r2SCAN run on V3S4 (C2/m) finished: average QTAIM charge of V = 1.45 e, average QTAIM charge of S = -1.09 e
r2SCAN run on Ba2Cu(PO4)2 (No. 12) finished: average QTAIM charge of Ba = 1.68 e, average QTAIM charge of Cu = 1.24 e, average QTAIM charge of P = 3.85 e, average QTAIM charge of O = -1.54 e
r²SCAN+rVV10 run on Ba8SbP4 (C2/m) finished: average QTAIM charge of Ba = 1.21 e, average QTAIM charge of Sb = -2.04 e, average QTAIM charge of P = -1.92 e
r2SCAN run on Ba2ZnSi (Amm2) finished: average QTAIM charge of Ba = 1.10 e, average QTAIM charge of Zn = -0.72 e, average QTAIM charge of Si = -1.48 e
r2SCAN run on Ba3Sr2Si2N6 (No. 15) finished: average QTAIM charge of Ba = 1.38 e, average QTAIM charge of Sr = 1.45 e, average QTAIM charge of Si = 3.06 e, average QTAIM charge of N = -2.19 e
r2SCAN run on Sc3Ni4Sn2Si2 (Immm) finished: average QTAIM charge of Sc = 1.53 e, average QTAIM charge of Ni = -0.51 e, average QTAIM charge of Sn = -1.02 e, average QTAIM charge of Si = -0.25 e
r2SCAN run on Ru-Al-Sn compound Ru3Al2Sn (No. 123) finished: average QTAIM charge of Ru = -1.57 e, average QTAIM charge of Al = 2.01 e, average QTAIM charge of Sn = 0.69 e
r2SCAN run on Hf4CoAuP2 (Pm) finished: average QTAIM charge of Hf = 1.59 e, average QTAIM charge of Co = -1.47 e, average QTAIM charge of Au = -1.69 e, average QTAIM charge of P = -1.59 e
r2SCAN run on Sc-Rh-In compound Sc5RhIn4 (No. 123) finished: average QTAIM charge of Sc = 1.34 e, average QTAIM charge of Rh = -1.85 e, average QTAIM charge of In = -1.22 e
r²SCAN+rVV10 run on C6H6CuN2O4 (C2/c) finished: average QTAIM charge of Cu = 1.24 e, average QTAIM charge of C = 0.93 e, average QTAIM charge of O = -1.25 e, average QTAIM charge of N = -1.29 e, average QTAIM charge of H = 0.13 e
r2SCAN run on Sr2Mg5Ag4 (Immm) finished: average QTAIM charge of Sr = 1.29 e, average QTAIM charge of Mg = 0.94 e, average QTAIM charge of Ag = -1.82 e
r²SCAN+rVV10 run on Na2OsBr6 (sodium osmium bromide) (No. 14) finished: average QTAIM charge of Na = 0.88 e, average QTAIM charge of Os = 1.13 e, average QTAIM charge of Br = -0.48 e